Calculated properties

Q: What does RPBE on rescaled rev-vdW-DF2 geometries give for O out-diffusion at the Al/Ni-terminated NiAl(110) surface (surface coverage of 5.7 O atoms per nm², 4 per supercell, most weakly adsorbed atom going from its most favorable site no deeper than 2.15 Å to its most favorable surface site, the rest left on the surface) (remark: not checked against measurements; the saddle leads to a state with another adatom moved; not the effective barrier, as the route passes a lower minimum that would trap the atom)?
A: The saddle-point energy relative to the initial site, ZPE not included is 0.34 eV.

Q: What does rev-vdW-DF2 give for outward diffusion of Si at the Al-terminated Al3Ta(110) surface (1.4 Si atoms/nm², from its most stable site 2.15 to 5 Å deep to that on the surface) (remark: not checked against measurements; metastable, as a structure with a displaced host atom lies over 1 eV lower; the saddle leads to a state with a displaced host atom; not the effective barrier, as the route passes a lower minimum that would trap the atom)?
A: The saddle-point energy relative to the initial site, ZPE not included is 0.35 eV.